DFT results

* unsupported 6-cation-layer ZrO2 (001) slab cleaved from the monoclinic P21/c phase, NH3 coverage of 2 per 27 Å² on each side: r2SCAN+rVV10 (remark: not checked against measurements) diagonal component of the surface stress tensor along the 5.13 Å cell edge (tension positive) -0.79 N/m, τ⊥ (surface stress normal to the 5.13 Å cell edge, tension positive) -0.90 N/m, absolute in-plane shear surface stress parallel to the 5.13 Å cell edge 0.10 N/m